Computed values

defect chalcopyrite CoGa2S4
functional: r²SCAN
basal-plane hole effective mass: 2.4 mₑ
hole effective mass along the c axis: 19 mₑ

Bi2 S1 Sc2 Sr2 (I4/mmm)
functional: r2SCAN+rVV10
σ_abs/V for a small spherical nanoparticle in water at λ = 400–700 nm: 13 μm²/μm³
σ_abs/V for a small spherical nanoparticle in water at λ = 700–1350 nm: 7.5 μm²/μm³

Cu1 Sr1 Te3 Y1 (P21/m)
functional: HSE
theoretical E_g (direct): 1.03 eV
theoretical band gap including spin-orbit coupling: 0.89 eV
theoretical min. direct gap (incl. SOC): 0.89 eV

TbPaSe4 (C2/m)
functional: r2SCAN+rVV10
in-plane effective electron mass m*_e,∥: 4.0 mₑ
n-type DOS effective mass: 10 mₑ
N_c at room temperature: 8e+20 cm⁻³
energy of the next conduction band above the lowest one: 0.00 eV
m_h*: 0.64 mₑ
in-plane hole effective mass: 0.57 mₑ

Mn2 Nb1 O8 Zr1 (Cmmm)
functional: r2SCAN+U
reflectance trough wavelength: 460 nm
R at the reflectance dip: 21 %

Mo12PtGe3 (Pmmm)
functional: r²SCAN
reflectance at 450 nm: 61 %
reflectance at 550 nm: 62 %
reflectance at 633 nm: 64 %
reflectance at 650 nm: 64 %

Al1 Ga2 Ti2 (P4/m)
functional: r²SCAN
real permittivity ε′ at 633 nm: 3.6
ε_2 at 633 nm: 21

K3 Pb1 Pu3 Se8 (R-3m)
functional: r2SCAN+rVV10
Pb 6s projected DOS at the Fermi level (states/eV per Pb atom): 0.006
Pb 6p projected DOS at the Fermi level (states/eV per Pb atom): 0.030
Pu 6d projected DOS at the Fermi level (states/eV per Pu atom): 0.062
Pu 5f projected DOS at the Fermi level (states/eV per Pu atom): 2.71
Se 4p projected DOS at the Fermi level (states/eV per Se atom): 0.049